Computed values

Ag2MgSiSe3S (Cm), electrons by r2SCAN with spin–orbit coupling → highest power factor over relaxation time (300 K) 1.8 ×10¹⁰ W/(m K² s), highest power factor over relaxation time (600 K) 4.8 ×10¹⁰ W/(m K² s), highest power factor over relaxation time (900 K) 8.5 ×10¹⁰ W/(m K² s)
Zn2GeTe4 (I-42m), holes by HSE06 with spin–orbit coupling → highest power factor over relaxation time (300 K) 6.5 ×10¹⁰ W/(m K² s), highest power factor over relaxation time (600 K) 19 ×10¹⁰ W/(m K² s), highest power factor over relaxation time (900 K) 35 ×10¹⁰ W/(m K² s)
Cu₂CdSiTe₂Se₂ (#42), holes by HSE06 with spin–orbit coupling → highest power factor over relaxation time (with a coefficient of at least 100 microvolt per K, 300 K) 4.9 ×10¹⁰ W/(m K² s)
Sr₂SnF₈ (#12), electrons by r2SCAN with spin–orbit coupling → highest power factor over relaxation time (300 K) 3.6 ×10¹⁰ W/(m K² s), highest power factor over relaxation time (600 K) 9.6 ×10¹⁰ W/(m K² s), highest power factor over relaxation time (900 K) 16 ×10¹⁰ W/(m K² s)
AgSc(CO₃)₂ (#15), electrons by r2SCAN with spin–orbit coupling → highest power factor over relaxation time (300 K) 18 ×10¹⁰ W/(m K² s), highest power factor over relaxation time (600 K) 36 ×10¹⁰ W/(m K² s), highest power factor over relaxation time (900 K) 42 ×10¹⁰ W/(m K² s)
In2SnS (I-42d), electrons by HSE06 with spin–orbit coupling → highest power factor over relaxation time (300 K) 0.72 ×10¹⁰ W/(m K² s), highest power factor over relaxation time (600 K) 2.0 ×10¹⁰ W/(m K² s), highest power factor over relaxation time (900 K) 3.8 ×10¹⁰ W/(m K² s)
AsTeSe3 (P21/m), electrons by r2SCAN with spin–orbit coupling (remark: The undoped crystal's own electrons and holes change the coefficient by 10 μV/K or more up to 10²¹ per cm³ at 300 K, up to 10²¹ at 600 K and up to 10²¹ at 900 K, and the second set's often at heavier doping and lower temperature too. Those values, of which some even have their sign reversed, hang on the overlap, and on giving electrons and holes the same relaxation time. r2SCAN can close a real gap. HSE06 gives these bands no gap) → highest power factor over relaxation time (300 K) 0.0027 ×10¹⁰ W/(m K² s)
Ag₂HgSiSe₃S (#8), electrons by r2SCAN with spin–orbit coupling (remark: The undoped crystal's own electrons and holes change the coefficient by 10 μV/K or more up to 10¹⁸ per cm³ at 900 K, and the second set's often at heavier doping and lower temperature too. Those values hang on the gap, and on giving electrons and holes the same relaxation time. r2SCAN usually makes a gap too narrow. HSE06 gives these bands a gap of 1.21 eV) → highest power factor over relaxation time (with a coefficient of at least 100 microvolt per K, 300 K) 1.8 ×10¹⁰ W/(m K² s), highest power factor over relaxation time (with a coefficient of at least 100 microvolt per K, 600 K) 5.6 ×10¹⁰ W/(m K² s), highest power factor over relaxation time (with a coefficient of at least 100 microvolt per K, 900 K) 30 ×10¹⁰ W/(m K² s)
Sr₄Al₆O₁₂Te sodalite, holes by HSE06 with spin–orbit coupling (remark: The holes are so heavy that they may hop rather than move in bands, which the calculation assumes) → highest power factor over relaxation time (300 K) 7.1 ×10¹⁰ W/(m K² s), highest power factor over relaxation time (600 K) 5.5 ×10¹⁰ W/(m K² s), highest power factor over relaxation time (900 K) 4.1 ×10¹⁰ W/(m K² s)
SrCaP2 (P-62m), electrons by HSE06 with spin–orbit coupling → highest power factor over relaxation time (300 K) 35 ×10¹⁰ W/(m K² s), highest power factor over relaxation time (600 K) 76 ×10¹⁰ W/(m K² s), highest power factor over relaxation time (900 K) 110 ×10¹⁰ W/(m K² s)
LiSrAl₃N₄ (#2), electrons by r2SCAN with spin–orbit coupling → highest power factor over relaxation time (with a coefficient of at least 100 microvolt per K, 300 K) 11 ×10¹⁰ W/(m K² s)
La3SiN4F (Pnma), electrons by HSE06 with spin–orbit coupling → highest power factor over relaxation time (with a coefficient of at least 100 microvolt per K, 300 K) 4.4 ×10¹⁰ W/(m K² s)